Calculated properties

diamond cubic silicon, complex formed by the hydrogen interstitial and substitutional silver, charge +1, spin 1/2, about C1 symmetry, nucleus: Si with 4 Si at 2.33 to 2.36 Å, 6.14 Å from the atom with the most spin by HSE06 => atomic spin population (Voronoi partitioning) 0.031 electrons, s-orbital spin population in the atom's PAW sphere 0.001 electrons, p-orbital spin population in the atom's PAW sphere 0.011 electrons, d-orbital spin population in the atom's PAW sphere 0.002 electrons